Crystal & System & Functional & Remark & Result \\
\hline
orthorhombic Pca2_1 HfO2:Mg (3.12% of cation sites) with compensating vacancies on 1.56% and additional uncompensated vacancies on 1.56% of the O sites & fully relaxed, one Hf31MgO62 SQS, uniform shift-across (SA) switching path through Pbcm, O passing through the cation planes & HSE06 on r2SCAN+rVV10 geometries & - & calculated bandgap (at the transition state) 2.47 eV \\
tetragonal (P42/nmc) HfO2 with Al on 6.25% of the cation sites and Mo on 3.12% of the cation sites & stress-free, one quasi-random Hf29Al2MoO64 cell & DFT (LDA) & not checked against measurements; the tetragonal cell is distorted, and is tetragonal only on average & calculated bandgap (counting any defect levels) 2.30 eV \\